Sn₂Zn₂Cu₄Se₃STe₄ in Cm, monoclinic by MS-PBEl (remark: doubtful: it includes the strain energy of another functional's geometry) → energy of mixing from Cu2ZnSnSe2Te2 and Cu2ZnSnS2Te2 in the Fmm2 structure -0.264 meV/atom
Sn₂Zn₂Cu₄SeS₃Te₄ in Cm, monoclinic by MS-PBEl (remark: doubtful: it includes the strain energy of another functional's geometry) → energy of mixing from Cu2ZnSnSe2Te2 and Cu2ZnSnS2Te2 in the Fmm2 structure -0.237 meV/atom
SnZnCu₂SeSTe₂ in Cm, monoclinic by MS-PBEl (remark: doubtful: it includes the strain energy of another functional's geometry) → energy of mixing from Cu2ZnSnSe2Te2 and Cu2ZnSnS2Te2 in the Fmm2 structure -1.711 meV/atom